Simulation summary

Calculations on breakdown of Mo(C6H6)(CO)3* into Mo(CO)3* and C6H6* on an Mo(110) surface carrying a preadsorbed O layer of 11.4 atoms per nm² (1.75 nm² cell) with rev-vdW-DF2 (remark: this method missed its lab check on clean surfaces' barriers; the layer has a lower arrangement that the search missed; the surface itself rearranges; the layer rearranges into a higher form than its reference, and a lower one may exist; only an estimate, as no saddle converged; the clean surface's cell may differ in width; the clean surface's value is doubtful) yield an energy of the transition state less that on the clean surface, both relative to the gas of 4.79 eV. With RPBE//rev-vdW-DF2, we obtain for the reaction Rh(acac)(CO)2* → Rh(CO)2* + acac* on Rh(111) precovered with 10.2 Si per nm² (1.57 nm² cell, acac: acetylacetonate) (remark: it binds differently on the clean surface) an energy of the transition state less that on the clean surface, both relative to the gas of -1.50 eV. Calculations on bond cleavage in CH3CH2OH* yielding CH2CH2OH* and H* on the (0001) facet of Ru after preadsorption of 1.9 C5H4Et per nm² (1.59 nm² cell) with optB88-vdW//rev-vdW-DF2 (remark: the same calculation in rev-vdW-DF2 missed its lab check on clean surfaces' barriers; it binds differently on the clean surface; the clean surface's cell may differ in width) yield an energy of the transition state less that on the clean surface, both relative to the gas of 0.42 eV. With optB88-vdW//rev-vdW-DF2, we obtain for the reaction Ni(Cp)* → Ni(cyclo[CCHCHCHCH])* + H* on Al/Ni-terminated NiAl(110) precovered with 3.2 I per nm² (0.94 nm² cell) (remark: the same calculation in rev-vdW-DF2 missed its lab check on clean surfaces' barriers; the barrier may be too high, as the path starts above the reactants' lowest state; it binds differently on the clean surface) an energy of the transition state less that on the clean surface, both relative to the gas of -0.03 eV. Calculations on the reaction HCl* → Cl* + H* on Al-terminated θ-CuAl2(001) precovered with 5.5 Cl per nm² (1.46 nm² cell) with optB88-vdW//rev-vdW-DF2 (remark: the same calculation in rev-vdW-DF2 missed its lab check on clean surfaces' barriers; the clean surface's value is doubtful) yield an energy of the transition state less that on the clean surface, both relative to the gas of 0.14 eV. With RPBE//rev-vdW-DF2, we obtain for the reaction Ir(acac)3* → Ir(CH3C(O)CC(CH3)O)(acac)2* + H* on Ir(111) precovered with 5.0 O per nm² (1.61 nm² cell, acac: acetylacetonate) an energy of the transition state less that on the clean surface, both relative to the gas of 1.06 eV.